BS in P63/mmc by HSE06+D3 → calculated band gap 2.37 eV [experimental value: BS (rhombohedral (r-BS), R-3m): optical gap 3.1 eV (powder, absorption onset at 400 nm, p-type, UV-vis absorption)]
Li3Pb2Lu3Te8(0001) in R-3m by r2SCAN+rVV10 (remark: may be polar) → surface energy 0.56 J/m²
Mg2SbN3(011) in Imm2 by r2SCAN meta-GGA (remark: may be polar) → surface energy 1.72 J/m²
Sr2Ca2As2O in I4/mmm by Meep, on r2SCAN with the gap of HSE06 → wire-grid extinction ratio at 248 nm 27.6 dB, wire-grid transmittance at 248 nm 46 %
ordered K2Te1.5S1.5 in P1 by r2SCAN meta-GGA → electronic permittivity by r2SCAN 6.57
GaO in Pnnm by r2SCAN meta-GGA → formation energy -1.73 eV per atom
SmTaO4 in P2/c by r2SCAN meta-GGA → volume 12.9 Å³ per atom
SrNb2O4 in Pbcm by r2SCAN meta-GGA → shear modulus 80.4 GPa, Young's modulus 207 GPa
Sc3S4 in C2/m by r2SCAN meta-GGA → density 3.10 g/cm³, energy above competing phases -12 meV/atom, cohesive energy 5.62 eV/atom, states at Fermi level 0.30 per eV per atom
YNb3O6 in P6322, temperature: 300 by Boltzmann equation in PET-MAD, on a structure that the potential relaxed and DFT didn't → mean lattice thermal conductivity at 300 K by the Boltzmann equation in a learned potential 21.98 W/(m K), lattice thermal conductivity in its best direction at 300 K by the Boltzmann equation in a learned potential 26.52 W/(m K), lattice thermal conductivity in its worst direction at 300 K by the Boltzmann equation in a learned potential 12.92 W/(m K), ratio of the best direction's lattice thermal conductivity to the worst's at 300 K by the Boltzmann equation in a learned potential 2.05, mean lattice thermal conductivity with one isotope of each element at 300 K by the Boltzmann equation in a learned potential 22.42 W/(m K), mean width of the phonons, as a share of their frequency, at 300 K by the Boltzmann equation in a learned potential 0.51 %
Cu2CdGeTeS3 in Cm by r2SCAN meta-GGA → lattice thermal conductivity along a at 300 K by the Boltzmann equation in r2SCAN 3.94 W/(m K), lattice thermal conductivity along b at 300 K by the Boltzmann equation in r2SCAN 3.63 W/(m K), lattice thermal conductivity along c at 300 K by the Boltzmann equation in r2SCAN 3.46 W/(m K), free path beyond which half of the heat is carried at 300 K by the Boltzmann equation in r2SCAN 129.8 nm, mean lattice thermal conductivity with one isotope of each element at 300 K by the Boltzmann equation in r2SCAN 3.63 W/(m K), share of the heat-carrying phonons' scattering that is by four-phonon collisions at 300 K by the Boltzmann equation in r2SCAN 15.3 %
FeOs2GaAlSi3 in P-1 by r2SCAN meta-GGA → net magnetic moment 0.00 μB per atom